Simulation summary

At the PBEsol level, Li2AuSn (space group F-43m) (wavelength: 633, thickness: 10) shows an a* of 43, a CIE b* of -20, a CIELAB chroma C*<sub>ab</sub> of 47, a flat-surface absorptance averaged over the solar spectrum of 33 %, a visible light transmittance of a film 10 nm thick of 76 % and a photon-energy span of the hyperbolic band of 0.00 eV.
According to r2SCAN, a CuAsSe(011) slab (space group Pnma) has a work function φ of 5.11 eV.
According to r²SCAN+rVV10, CaMgSn2Te4 (space group P4mm) has a compression modulus of 44 GPa.
According to Boltzmann equation in r²SCAN+rVV10, Cs<sub>2</sub>Tl<sub>2</sub>PdSn<sub>2</sub>Te<sub>9</sub> (space group P4<sub>2</sub>/mcm) has a relative coherence contribution to the lattice thermal conductivity at 300 K (BTE, r2SCAN) of 47.07 % and a mean relative spectral width of the phonon modes at 300 K from Boltzmann transport theory at the r²SCAN level of 6.05 %.
At the r2SCAN level, a BaNi<sub>3</sub>P<sub>8</sub>(111) slab (space group Cmcm) (NSP calculation) (remark: perhaps lowered by a distortion) shows a surface energy of 0.47 J/m².
According to r²SCAN+rVV10, Ga4WO6Se2 (space group Pm) has a compression modulus of 90 GPa.
According to AMSET without the carriers' screening of phonons (r²SCAN's bands fitted to HSE06's, with spin-orbit coupling), Sr<sub>2</sub>BiI (space group Fd-3m) (temperature: 900, bands: hse06, carriers: electrons, doping: 19) has an AMSET thermopower at n = 10¹⁹ cm⁻³ and T = 900 K of -392 μV/K, a peak n-type thermoelectric power factor S²σ at 900 K from AMSET of 12.1 μW/(cm K²), an n-type PF_max at 900 K (AMSET, best axis) of 12.1 μW/(cm K²), a best-to-worst-axis S²σ ratio at 900 K from AMSET, at the electron concentration that maximizes the best-axis S²σ of 1.0 and a peak n-type ZT at 900 K with an assumed lattice thermal conductivity of 0.58.
At the the bands' velocities (r²SCAN, with PBEsol's spin-orbit correction) level, CaZrSb (space group P4/nmm) (spin-orbit: if heavy) shows a bare plasma frequency from the r2SCAN functional, after any correction for spin-orbit effects of 2.64 eV.
At the LDA level, Li2Th2Si3 (space group Cmcm) shows a TDDFT reflectance at 58.4 nm of 2.3 %, a TDDFT reflectance at 30.4 nm of 0.65 %, an absorption length at 58.4 nm (TDDFT) of 20.4 nm and an absorption length at 30.4 nm (TDDFT) of 41.7 nm.
According to r2SCAN, Au<sub>4</sub>Be<sub>3</sub> (space group P4/mmm) has a compression modulus of 159 GPa.
At the r²SCAN+rVV10 with independent particles and G0W0's gap level, NaGaSb<sub>4</sub> (space group F222) shows a polarization anisotropy of the absorption onset of 0.22 eV, an ion-clamped dielectric constant within the independent-particle approximation (IPA) of 14.69, a theoretical maximum solar cell efficiency for a film 30 nm thick of 14.6 % and a linear absorption coefficient at a wavelength of 589 nm of 44.10 per μm.
At the r2SCAN level, a Ti<sub>2</sub>PoO<sub>6</sub>(001) slab (space group C2/m) (remark: perhaps lowered by a distortion) shows a surface energy of 0.74 J/m².
According to r2SCAN, a Ca<sub>2</sub>TiO<sub>4</sub>(110) slab (space group I4/mmm) has a surface energy of 0.94 J/m².
At the r2SCAN level, a LuNiC<sub>2</sub>(010) slab (space group Cm) (NSP calculation) shows a surface energy of 1.99 J/m².
At the r²SCANh level, Sr<sub>2</sub>Ga<sub>2</sub>O<sub>5</sub> (space group Pbca) shows a ΔE<sub>f</sub> of -2.61 eV atom⁻¹.
According to r²SCAN+rVV10, Ta<sub>2</sub>W<sub>3</sub>Ge<sub>2</sub>Si<sub>8</sub> (space group I4/mmm) has a shear elastic modulus of 181 GPa and an elastic modulus (E) of 422 GPa.